Calculated properties

formula, space group, case, theory, remark, result
Cd5Zn3Se6Te2, R3m, -, r²SCAN, doubtful: the gap is so narrow that the bands may be inverted, hole effective mass (harmonic mean over directions) 0.246 m_0
AsOF, P21/c, -, HSE06+D3(BJ), -, mean atomic volume 16.1 Å³ per atom
Rb4O8ICl3, Imm2, +2% uniaxial strain along [010], HLE16, doubtful, m_e* 1.06 m_0
HfO3, Cmcm, -1% biaxial strain in the (010) plane, optB88-vdW, -, hole effective mass (harmonic mean over directions) 3.422 m_0
Zr4Nb5, P-3m1, -, r²SCAN, -, calculated E_gap 0.00 eV
ScMnSi, P4/nmm, -, LDA, without LO-TO splitting, ω_max(Γ) 389 cm⁻¹
Mn6B2Si, Immm, -, MACE-MPA-0 (machine-learned potential), -, min. optical phonon freq. at Γ (imag. as negative) 95.71 cm⁻¹
HfZrIr2Co2Cd2, P-4m2, -, MACE-MPA-0 (machine-learned potential), without LO-TO splitting, ω_max(Γ) 205 cm⁻¹
PdCuZn4, C2/m, -, r²SCAN+SOC, -, density of states within about 0.2 eV of the Fermi energy 0.263 states/eV per atom
TiCo6Ge5, Cmmm, -, SevenNet-l3i5 (machine-learned potential), doubtful: it relaxed to a cell whose proportions differ from the given one's by over 8%, compression modulus 194 GPa
In4GaN5, I4/m, -0.8% uniaxial strain parallel to [100], HSE06, -, c-axis lattice parameter 4.601 angstrom; ρ 8.375 g/cc; average nearest-neighbor distance 2.204 angstrom; smallest first-neighbour distance of nitrogen 2.145 angstrom; distance from nitrogen to the furthest atom in its first coordination sphere 2.410 angstrom; ⟨ε_⊥⟩ 0.246 %
V3MnGa2C2, P3m1, -, optPBE-vdW, -, net magnetization 0.32 μB per atom
Hf2SnSSe5, P3m1, "biaxial ε_∥ = +2%, (0001) plane", LDA, -, m_e* 0.44 m_0
Cr3NiN, P-4m2, -, LDA, -, density of states within about 0.4 eV of the Fermi energy 1.237 states/eV per atom
YScGa2O6, P-3, -, HSE06, -, calculated min. direct gap 4.636 eV
C18H10F3NO6S4, P-1, P = 1 GPa, HSE06+D3(BJ), doubtful: the cell isn't fully relaxed, calculated E_gap 1.80 eV
Y3Rh2PdIn3, P-62m, -, PET-OMAD-S (machine-learned potential), -, formation energy per atom -0.79 eV per atom
YBiS, P4/nmm, -, r²SCAN, -, density of states within about 0.4 eV of the Fermi energy 0.074 states/eV per atom; highest zone-center phonon frequency of the computed cell 290.2 cm⁻¹
Ni4GeSi3, P4mm, -, OFR2, -, formation energy per atom -0.35 eV per atom
AgBC4N4, P-43m, at 3 GPa, TASK, doubtful, hole effective mass (harmonic mean over directions) 4.002 m_0
Sn3Ge2SiN8, R3m, -, BEEF-vdW, -, calculated E_gap 0.89 eV
Ca2Zn4S5Te, P3, -, PET-OMAD-S (machine-learned potential), -, formation energy per atom -1.07 eV per atom
Al4N2PSb, Amm2, -, HSE06, doubtful: it includes the strain energy of another functional's geometry, formation energy per atom -0.51 eV per atom
Ti2HfMoC4, C2/m, cell parameters taken from Ti2VMoC4, r²SCAN, -, average nearest-neighbor distance 2.119 angstrom; avg. NN distance at the Hf site (6 neighbors) 2.189 angstrom